First-principles data

compound  space group  method  result
Cs$_{4}$UGe$_{8}$O$_{20}$  No. 14  r2SCAN+U  μ_U 1.66 Bohr magnetons
BaSrCa$_{2}$Rh  No. 123  r²SCAN  μ_Ba 0.21 Bohr magnetons; μ_Rh 0.15 Bohr magnetons